First-principles data

Task: estimate the HSE result for a regular Si-Si bond near the interface of SiO2 on relaxed Si0.25Ge0.75(001) (0.7 Å into the Si0.25Ge0.75 from interface 2, total charge 0, reaction: Si-Si + HF → Si-F + H-Si) (remark: one path at one site in one model; not checked against measurements).
Answer: forward reaction barrier 1.84 eV, activation energy for the reverse reaction, E<sub>a</sub>,r 1.78 eV and energy change of the reaction (products minus reactants) 0.05 eV

Task: estimate the HSE result for a defect pair of a N atom occupying an O lattice site and a Sr atom occupying a Hf lattice site (NO–SrHf) in ZrHfO<sub>4</sub> [Pc, monoclinic] (ordered alloy, lowest-energy configuration for each charge state) (remark: the supercell may bias an open shell's anisotropy; not checked against measurements).
Answer: lowest eigenvalue of the elastic dipole tensor in charge state +2, with the Fermi level at the VBM (positive for lattice expansion) 15.6 eV, intermediate principal component of the defect elastic dipole in charge state +2, Fermi energy at the valence-band maximum, positive for a defect that expands the host 22.6 eV and elastic dipole tensor, max. principal value (q = +2, E<sub>F</sub> at VBM, > 0 for expansion) 34.4 eV